First-principles data

Co₆Fe₂Sc₃Zr₅ (space group C2) by MACE-MPA-0 (machine-learned potential) -> bulk modulus 124 GPa
Al₆GaBN₈ (space group F4̄3m), neutral Li interstitial, 32-atom host supercell by r2SCAN+SOC (remark: doubtful) -> net spin moment of the cell 0.064 μB, largest spin moment on one atom 0.038 μB
Ta5Al3 (space group Cmmm), Si substituting for Al (next to 4 Al and 8 Ta), 1 in 12 by PET-OMat-S (machine-learned potential) -> substitution energy -0.10 eV
La4PdSeSO (space group P-1) by mBEEF (remark: doubtful: it includes the strain energy of another functional's geometry) -> energy of formation -1.93 eV/atom
ScCoP (space group P31m) by PBEsol+DMFT -> largest lasting moment of a d shell in the paramagnet 0.450 μB, largest instantaneous moment of a d shell 1.452 μB
ordered SnSe₀.₂₅Te₀.₇₅ (space group Cmmm), As-on-Se substitution, sublattice concentration 1/4 by hybrid DFT (HSE06) (remark: doubtful) -> substitution energy 0.86 eV
ZrTa2C (space group Cmmm) by SevenNet-l3i5 (machine-learned potential) -> lowest optical phonon at the zone centre (negative if imaginary) 98.36 cm⁻¹
Sr4Au3Bi (space group I4/mmm), neutral Au vacancy (8-fold site), 32-atom cell, from the pure elements by r2SCAN+D4 -> defect formation energy 1.44 eV